Relaxed structures from a DFT study of Cu on Hf's site at the I2 stacking fault on (0001) in Hf (P63/mmc)

They can include metastable forms and reference structures, such as a clean host or a free molecule. Learned potentials proposed many of the starting structures, and made any amorphous part.

A guest at one site (CuHf119), relaxed in r2SCAN:
120
Lattice="9.5955 -5.54 0 0 11.08 0 -1.5993 -0.9233 25.3368" pbc="T T T"
Hf 6.399 -3.693 2.479
Hf 1.596 -0.921 2.483
Hf 4.798 -0.92 2.488
Hf 7.995 -0.925 2.487
Hf 0.001 1.843 2.483
Hf 3.198 1.847 2.478
Hf 6.401 1.846 2.487
Hf 1.602 4.615 2.488
Hf 4.799 4.62 2.487
Hf 8 4.619 2.483
Hf 0.001 7.388 2.479
Hf 3.196 7.387 2.487
Hf 4.796 -2.77 4.999
Hf 8.004 -2.773 5.01
Hf 3.19 -0.005 5.011
Hf 6.397 -0.001 5.016
Hf 1.591 2.766 5.011
Hf 4.798 2.77 4.999
Hf 7.995 2.78 5.01
Hf -0.001 5.538 4.999
Hf 3.198 5.54 5.016
Hf 6.405 5.534 5.01
Hf 1.6 8.318 5.01
Hf -0.001 -0.001 5.062
Hf 6.376 -3.68 7.514
Hf 4.785 -0.921 7.548
Hf 8.002 -0.936 7.548
Hf 3.221 1.86 7.514
Hf 6.406 1.859 7.547
Hf 1.595 4.604 7.548
Hf 4.813 4.619 7.547
Hf 0.001 7.362 7.514
Hf 3.19 7.398 7.548
Hf 1.561 -0.901 7.556
Hf 0 1.802 7.556
Hf 8.035 4.639 7.557
Hf 4.8 -2.772 10.08
Hf 8 -2.783 10.065
Cu 0.001 0 10.119
Hf 3.182 0.002 10.066
Hf 6.396 0 10.076
Hf 1.592 2.755 10.066
Hf 4.794 2.768 10.081
Hf 8.006 2.782 10.064
Hf -0.001 5.542 10.08
Hf 3.198 5.54 10.076
Hf 6.413 5.542 10.064
Hf 1.589 8.319 10.065
Hf 8.007 -4.623 12.61
Hf 6.425 -1.858 12.622
Hf 1.591 0.918 12.61
Hf 4.773 0.906 12.622
Hf 7.994 0.955 12.622
Hf 3.171 3.681 12.622
Hf 4.824 6.446 12.622
Hf 1.603 6.494 12.622
Hf 0 9.246 12.61
Hf 3.233 -1.865 12.652
Hf 0.001 3.733 12.652
Hf 6.364 3.674 12.653
Hf 1.593 -0.92 15.141
Hf 0 1.839 15.141
Hf 8.001 4.619 15.14
Hf 6.413 -3.703 15.153
Hf 4.804 -0.926 15.179
Hf 7.994 -0.917 15.179
Hf 3.18 1.836 15.153
Hf 6.39 1.841 15.178
Hf 1.6 4.624 15.179
Hf 4.789 4.614 15.178
Hf -0.001 7.405 15.153
Hf 3.203 7.381 15.179
Hf 8 -4.618 17.707
Hf 3.195 -1.843 17.711
Hf 6.397 -1.848 17.708
Hf 1.597 0.922 17.706
Hf 4.799 0.925 17.708
Hf 7.999 0.924 17.707
Hf 0.001 3.688 17.711
Hf 3.2 3.693 17.708
Hf 6.403 3.697 17.712
Hf 1.598 6.464 17.708
Hf 4.799 6.465 17.707
Hf 0.001 9.237 17.707
Hf 6.397 -3.694 20.229
Hf 1.598 -0.923 20.229
Hf 4.797 -0.924 20.232
Hf 7.995 -0.925 20.23
Hf 0 1.846 20.229
Hf 3.196 1.845 20.227
Hf 6.396 1.847 20.231
Hf 1.598 4.617 20.232
Hf 4.797 4.616 20.231
Hf 7.996 4.616 20.229
Hf -0.001 7.387 20.229
Hf 3.197 7.387 20.23
Hf 7.996 -4.616 22.764
Hf 3.2 -1.846 22.766
Hf 6.398 -1.846 22.765
Hf 1.601 0.924 22.762
Hf 4.799 0.923 22.764
Hf 7.997 0.923 22.762
Hf 0.001 3.694 22.766
Hf 3.199 3.694 22.764
Hf 6.398 3.694 22.766
Hf 1.6 6.464 22.765
Hf 4.798 6.464 22.762
Hf 0 9.233 22.764
Hf 6.396 -3.694 25.289
Hf 1.599 -0.923 25.29
Hf 4.798 -0.924 25.292
Hf 7.995 -0.924 25.287
Hf 0 1.846 25.29
Hf 3.198 1.847 25.287
Hf 6.396 1.847 25.289
Hf 1.599 4.617 25.292
Hf 4.797 4.616 25.289
Hf 7.996 4.616 25.294
Hf -0.001 7.386 25.289
Hf 3.197 7.386 25.287

A guest at one site (CuHf119), relaxed in r2SCAN:
120
Lattice="9.5955 -5.54 0 0 11.08 0 -1.5993 -0.9233 25.3368" pbc="T T T"
Hf 6.399 -3.692 2.495
Hf 1.613 -0.915 2.493
Hf 4.786 -0.915 2.493
Hf 7.999 -0.923 2.484
Hf 0.014 1.855 2.493
Hf 6.386 1.855 2.493
Hf 1.601 4.603 2.493
Hf 4.8 4.603 2.493
Hf 7.997 4.617 2.484
Hf 0.002 7.388 2.495
Hf 3.2 7.389 2.484
Hf 3.199 1.847 2.556
Hf 4.8 -2.752 5.004
Hf 8.011 -2.782 5.005
Hf -0.024 -0.014 4.986
Hf 6.419 -0.014 4.986
Hf 7.98 2.758 5.005
Hf 0.017 5.533 5.004
Hf 6.379 5.532 5.005
Hf 3.198 5.566 4.986
Hf 1.596 8.329 5.005
Hf 3.197 0.038 5.055
Hf 1.631 2.75 5.055
Hf 4.764 2.75 5.055
Hf 6.398 -3.693 7.534
Hf 1.565 -0.877 7.523
Hf 4.834 -0.878 7.523
Hf 8.032 -0.943 7.536
Hf 0.023 1.794 7.523
Hf 6.375 1.793 7.523
Hf 1.656 4.626 7.523
Hf 4.74 4.624 7.523
Hf 7.961 4.597 7.535
Hf 0.001 7.387 7.534
Hf 3.199 7.428 7.536
Cu 3.198 1.846 7.587
Hf 3.198 0.017 10.005
Hf 1.613 2.761 10.005
Hf 4.783 2.761 10.005
Hf 8.011 -2.794 10.067
Hf 4.809 -2.745 10.068
Hf -0.039 -0.022 10.077
Hf 6.434 -0.023 10.077
Hf 7.978 2.746 10.067
Hf 0.028 5.537 10.068
Hf 6.367 5.536 10.067
Hf 3.197 5.583 10.077
Hf 1.586 8.335 10.067
Hf 7.988 -4.617 12.639
Hf 6.402 -1.853 12.641
Hf 3.198 -1.822 12.597
Hf 1.606 0.927 12.586
Hf 4.791 0.927 12.586
Hf 8.004 0.923 12.641
Hf 0.021 3.681 12.597
Hf 3.198 3.686 12.586
Hf 6.376 3.681 12.598
Hf 1.596 6.47 12.641
Hf 4.801 6.47 12.641
Hf -0.005 9.226 12.639
Hf 3.198 1.846 15.148
Hf 6.396 -3.694 15.188
Hf 1.599 -0.92 15.165
Hf 4.795 -0.92 15.165
Hf 8.005 -0.929 15.176
Hf 0.003 1.845 15.165
Hf 6.391 1.845 15.166
Hf 1.601 4.613 15.165
Hf 4.793 4.613 15.166
Hf 7.986 4.611 15.175
Hf -0.001 7.386 15.188
Hf 3.198 7.397 15.176
Hf 8 -4.617 17.713
Hf 3.199 -1.845 17.709
Hf 6.397 -1.844 17.713
Hf 1.602 0.925 17.705
Hf 4.797 0.925 17.706
Hf 7.994 0.923 17.714
Hf 0.001 3.693 17.709
Hf 3.2 3.692 17.706
Hf 6.397 3.693 17.708
Hf 1.602 6.462 17.713
Hf 4.797 6.462 17.714
Hf 0.002 9.236 17.713
Hf 6.397 -3.694 20.238
Hf 1.599 -0.922 20.234
Hf 4.797 -0.922 20.233
Hf 7.997 -0.924 20.238
Hf 0.001 1.846 20.234
Hf 3.198 1.846 20.233
Hf 6.395 1.845 20.235
Hf 1.6 4.616 20.233
Hf 4.795 4.615 20.235
Hf 7.995 4.616 20.236
Hf -0.001 7.387 20.238
Hf 3.198 7.388 20.238
Hf 7.999 -4.615 22.771
Hf 3.198 -1.845 22.771
Hf 6.397 -1.846 22.769
Hf 1.601 0.924 22.774
Hf 4.797 0.926 22.771
Hf 7.997 0.924 22.773
Hf 0.001 3.692 22.771
Hf 3.2 3.692 22.771
Hf 6.399 3.695 22.768
Hf 1.6 6.463 22.769
Hf 4.799 6.464 22.773
Hf 0.003 9.235 22.771
Hf 3.199 -3.691 25.295
Hf 6.399 -3.695 25.295
Hf 1.599 -0.917 25.298
Hf 4.797 -0.923 25.291
Hf 0.005 1.844 25.298
Hf 3.193 1.843 25.299
Hf 6.395 1.845 25.294
Hf -1.597 4.616 25.295
Hf 1.599 4.616 25.291
Hf 4.795 4.616 25.294
Hf 7.996 4.617 25.292
Hf -0.001 7.389 25.295

A guest at one site (CuHf119), relaxed in r2SCAN:
120
Lattice="9.5955 -5.54 0 0 11.08 0 -1.5993 -0.9233 25.3368" pbc="T T T"
Hf 3.197 0.035 -0.002
Hf 1.629 2.751 -0.002
Hf 4.766 2.752 -0.002
Hf 6.398 -3.692 2.475
Hf 1.581 -0.867 2.475
Hf 4.818 -0.868 2.475
Hf 8.019 -0.935 2.474
Hf 0.039 1.803 2.475
Cu 3.198 1.846 2.478
Hf 6.359 1.802 2.475
Hf 1.658 4.607 2.475
Hf 4.74 4.606 2.475
Hf 7.975 4.604 2.474
Hf 0.001 7.387 2.475
Hf 3.2 7.413 2.474
Hf 3.198 0.037 4.941
Hf 1.631 2.751 4.941
Hf 4.764 2.751 4.94
Hf 8.015 -2.784 4.981
Hf 4.799 -2.747 4.982
Hf -0.02 -0.012 5.001
Hf 6.415 -0.012 5.002
Hf 7.975 2.755 4.981
Hf 0.021 5.53 4.982
Hf 6.374 5.529 4.981
Hf 3.197 5.562 5.002
Hf 1.596 8.333 4.981
Hf 3.199 1.847 7.446
Hf 6.398 -3.693 7.507
Hf 1.611 -0.916 7.513
Hf 4.788 -0.916 7.514
Hf 7.996 -0.922 7.519
Hf 0.012 1.853 7.513
Hf 6.387 1.853 7.513
Hf 1.6 4.604 7.514
Hf 4.798 4.605 7.513
Hf 7.997 4.617 7.518
Hf 0.001 7.387 7.507
Hf 3.199 7.386 7.519
Hf 4.8 -2.772 10.062
Hf 7.993 -2.77 10.061
Hf -0.003 -0.002 10.066
Hf 3.198 0.002 10.059
Hf 6.401 -0.002 10.066
Hf 1.6 2.769 10.059
Hf 4.796 2.769 10.058
Hf 7.998 2.769 10.062
Hf -0.001 5.543 10.062
Hf 3.198 5.544 10.066
Hf 6.397 5.542 10.062
Hf 1.598 8.307 10.061
Hf 7.997 -4.616 12.633
Hf 3.198 -1.844 12.631
Hf 6.397 -1.847 12.633
Hf 1.6 0.924 12.631
Hf 4.798 0.924 12.632
Hf 7.996 0.924 12.634
Hf 0.002 3.692 12.631
Hf 3.199 3.694 12.632
Hf 6.396 3.693 12.631
Hf 1.599 6.463 12.633
Hf 4.798 6.463 12.634
Hf 0.001 9.234 12.633
Hf 6.396 -3.694 15.184
Hf 1.599 -0.925 15.182
Hf 4.796 -0.924 15.181
Hf 7.996 -0.924 15.184
Hf -0.001 1.847 15.182
Hf 3.199 1.847 15.181
Hf 6.396 1.845 15.182
Hf 1.598 4.615 15.181
Hf 4.796 4.616 15.182
Hf 7.996 4.616 15.182
Hf -0.001 7.387 15.184
Hf 3.198 7.387 15.184
Hf 7.998 -4.616 17.725
Hf 3.199 -1.846 17.725
Hf 6.398 -1.845 17.722
Hf 1.601 0.924 17.728
Hf 4.799 0.925 17.725
Hf 7.997 0.924 17.726
Hf 0 3.693 17.725
Hf 3.2 3.693 17.725
Hf 6.399 3.694 17.722
Hf 1.601 6.463 17.722
Hf 4.799 6.464 17.726
Hf 0.001 9.234 17.725
Hf 6.397 -3.694 20.248
Hf 1.599 -0.918 20.25
Hf 4.798 -0.925 20.243
Hf 7.996 -0.924 20.249
Hf 0.004 1.843 20.25
Hf 6.396 1.846 20.248
Hf 1.598 4.617 20.243
Hf 4.797 4.616 20.248
Hf 7.994 4.616 20.244
Hf 0 7.387 20.248
Hf 3.197 7.387 20.249
Hf 3.193 1.843 20.25
Hf 8.009 -4.609 22.779
Hf 3.187 -1.839 22.779
Hf 6.399 -1.847 22.776
Hf 1.599 0.923 22.844
Hf 4.787 0.931 22.779
Hf 7.998 0.924 22.786
Hf 0.001 3.68 22.779
Hf 3.2 3.68 22.779
Hf 6.397 3.694 22.776
Hf 1.6 6.465 22.776
Hf 4.799 6.464 22.786
Hf 0.013 9.241 22.779
Hf 3.202 -3.667 25.297
Hf 6.417 -3.71 25.297
Hf 4.814 -0.934 25.276
Hf 6.375 1.829 25.297
Hf -1.575 4.607 25.297
Hf 1.598 4.636 25.276
Hf 4.772 4.607 25.297
Hf 7.978 4.606 25.276
Hf -0.005 7.413 25.297

A guest at one site (CuHf119), relaxed in r2SCAN:
120
Lattice="9.5955 -5.54 0 0 11.08 0 -1.5993 -0.9233 25.3368" pbc="T T T"
Hf 1.57 -0.905 2.424
Hf 0.001 1.812 2.424
Hf 8.028 4.635 2.424
Hf 6.381 -3.682 2.482
Hf 4.778 -0.907 2.462
Hf 7.994 -0.948 2.462
Hf 3.217 1.858 2.482
Hf 6.422 1.857 2.462
Hf 1.603 4.592 2.462
Hf 4.819 4.633 2.462
Hf 0.001 7.367 2.482
Hf 3.176 7.397 2.462
Hf 0 0 4.913
Hf 4.796 -2.77 4.982
Hf 8.006 -2.777 4.979
Hf 3.187 -0.006 4.978
Hf 6.396 -0.001 4.973
Hf 1.588 2.763 4.978
Hf 4.798 2.77 4.982
Hf 7.995 2.781 4.978
Hf -0.001 5.538 4.982
Hf 3.197 5.539 4.973
Hf 6.406 5.533 4.978
Hf 1.598 8.322 4.979
Hf 6.397 -3.692 7.521
Hf 1.596 -0.92 7.515
Hf 4.798 -0.923 7.518
Hf 7.998 -0.923 7.518
Hf 0.001 1.843 7.515
Hf 3.201 1.848 7.521
Hf 6.398 1.847 7.518
Hf 1.6 4.617 7.518
Hf 4.799 4.617 7.518
Hf 8.001 4.62 7.515
Hf 0.001 7.386 7.521
Hf 3.2 7.388 7.518
Hf 4.799 -2.771 10.069
Hf 7.996 -2.771 10.066
Hf -0.001 -0.001 10.06
Hf 3.198 0 10.066
Hf 6.396 -0.001 10.066
Hf 1.599 2.77 10.066
Hf 4.794 2.768 10.069
Hf 7.995 2.77 10.066
Hf 0 5.541 10.069
Hf 3.198 5.54 10.066
Hf 6.396 5.539 10.066
Hf 1.599 8.31 10.066
Hf 7.996 -4.618 12.638
Hf 3.2 -1.847 12.64
Hf 6.397 -1.846 12.639
Hf 1.599 0.923 12.636
Hf 4.798 0.923 12.639
Hf 7.996 0.923 12.637
Hf 0 3.695 12.64
Hf 3.198 3.694 12.639
Hf 6.397 3.693 12.64
Hf 1.6 6.463 12.639
Hf 4.798 6.463 12.637
Hf -0.001 9.234 12.638
Hf 6.397 -3.695 15.189
Hf 1.597 -0.924 15.189
Hf 4.797 -0.924 15.192
Hf 7.995 -0.923 15.187
Hf -0.002 1.845 15.189
Hf 3.196 1.845 15.187
Hf 6.395 1.846 15.189
Hf 1.598 4.616 15.192
Hf 4.796 4.615 15.189
Hf 7.995 4.616 15.192
Hf -0.002 7.387 15.189
Hf 3.199 7.385 15.187
Hf 7.997 -4.623 17.733
Hf 3.199 -1.846 17.73
Hf 6.398 -1.847 17.729
Hf 1.601 0.924 17.725
Hf 4.799 0.924 17.73
Hf 7.997 0.923 17.725
Hf 0 3.693 17.73
Hf 3.2 3.694 17.73
Hf 6.403 3.697 17.733
Hf 1.599 6.465 17.729
Hf 4.797 6.464 17.725
Hf -0.005 9.237 17.733
Hf 6.408 -3.701 20.25
Hf 7.995 -0.924 20.247
Hf 3.198 1.847 20.248
Hf -0.001 7.4 20.25
Hf 3.197 7.386 20.247
Hf 1.587 -0.93 20.251
Hf 4.797 -0.924 20.258
Hf -0.012 1.839 20.251
Hf 6.397 1.86 20.25
Hf 1.599 4.617 20.258
Hf 4.809 4.61 20.25
Hf 7.996 4.617 20.317
Hf 7.997 -4.653 22.816
Hf 6.394 -1.872 22.777
Hf 3.179 -1.83 22.778
Hf 1.617 0.934 22.756
Hf 4.824 0.934 22.778
Hf 7.998 0.904 22.756
Hf 0.005 3.668 22.778
Hf 3.221 3.71 22.778
Hf 6.43 3.713 22.817
Hf 1.576 6.474 22.777
Hf 4.781 6.474 22.756
Hf -0.031 9.252 22.816
Hf 6.379 -3.75 25.284
Hf 1.558 -0.88 25.284
Hf 4.797 -0.924 25.284
Hf 7.996 -0.948 25.283
Hf 0.017 1.79 25.284
Hf 3.219 1.859 25.283
Hf 6.456 1.86 25.284
Hf 1.598 4.616 25.284
Cu 7.998 4.618 25.289
Hf 4.838 4.661 25.284
Hf -0.058 7.399 25.284
Hf 3.177 7.398 25.283
